Calculated properties

1. CTe$_{2}$ (Pbcn): r2SCAN+D3(BJ) (remark: without LO-TO splitting) highest optical phonon frequency at Γ 1132 1/cm
2. Ru$_{3}$CoAgAl$_{4}$ (Fmm2), biaxially strained by +3.6% in the (001) plane: DFT-PBEsol electron spin polarization in an energy window around E$_{F}$ -37.19 %, largest atomic spin magnetic moment 1.643 Bohr magnetons, ΔE vs. the undeformed cell 21.34 meV per atom, average in-plane stress (σ$_{xx}$ + σ$_{yy}$)/2 (tensile > 0) 7.078 GPa
3. Ru$_{7}$Pt (P4/mmm): OFR2 computed VBM–CBM gap 0.00 eV
4. FePd2Ni (P2/m): vdW-DF-C09 magnetic moment 1.08 Bohr magnetons per atom
5. Sc$_{2}$PdSi$_{2}$ (C2/m), under uniaxial strain of +2.4% in the [001] direction: hybrid DFT (HSE06) computed VBM–CBM gap 0.00 eV
6. PbMg$_{7}$S$_{6}$Se$_{2}$ (P3m1), lattice fixed to that of CdMg$_{7}$S$_{6}$Se$_{2}$: hybrid DFT (HSE06) average nearest-neighbor distance 2.458 angstrom, average Pb-site bond length (4 nearest neighbors) 2.789 angstrom
7. TiRuAl$_{2}$ (F-43m), biaxially strained by +2.25% in the (111) plane: GLLB-SC computed direct gap E$_{g}$,dir 0.835 eV
8. ordered MoS₀.₅Se₀.₅Te (P3m1): DFT (LDA) computed VBM–CBM gap 0.22 eV
9. ZrMoSi (Pnma): DFT (LDA) density of electronic states g(E) within roughly 0.4 eV on either side of the Fermi level 0.490 states/eV per atom
10. Zn$_{2}$Pb$_{2}$SSe$_{2}$Te (Amm2): DFT-PBEsol (remark: doubtful) harmonic average of the effective mass of holes over crystal directions 0.552 m0
11. CuAg₂PTe₄ (I4̄, No. 82): PET-MAD-S 1.6 (machine-learned potential) C$_{44}$ 21.53 GPa, Poisson's ratio (Hill) 0.352, polycrystalline longitudinal elastic wave velocity v$_{l}$ 3.365 km s⁻¹, speed of sound (shear waves, polycrystal) 1.606 km s⁻¹, θ$_{D}$ from the mean sound velocity 175.6 K
12. Ba$_{2}$MoWO$_{8}$ (I-4): DFT (r2SCAN) computed VBM–CBM gap 4.58 eV
13. Zr$_{2}$MoGe$_{2}$ (P4/mbm), lattice fixed to that of Ti$_{2}$MoGe$_{2}$: PET-OMAD-S (machine-learned potential) arithmetic mean of the Voigt and Reuss shear moduli 150.9 GPa, aggregate Young's modulus Y (VRH) 382.7 GPa, C$_{11}$ 445.0 GPa, C$_{12}$ 193.9 GPa, C$_{13}$ 200.5 GPa, C$_{33}$ 401.0 GPa
14. ScFe$_{2}$AlO$_{6}$ (P4/mmm): optPBE-vdW magnetic moment 0.50 Bohr magnetons per atom
15. PtNb$_{2}$S$_{4}$Se$_{2}$ (C2/m), biaxially strained by -1.2% in the (010) plane: r2SCAN+D3(BJ) maximum first-shell bond length around sulfur 2.587 angstrom, strain perpendicular to the (010) plane 0.321 %
16. In4NAs2Sb (R3m), -3% uniaxial strain along [0001]: DFT (r2SCAN) computed VBM–CBM gap 0.00 eV